DFT results

We ran r²SCAN on the (11-20) surface of TiNbAlC (P63mc) (7.7 Å film) (remark: doubtful: it includes the strain energy of another functional's geometry) and found that its specific surface energy is 2.7 J/m².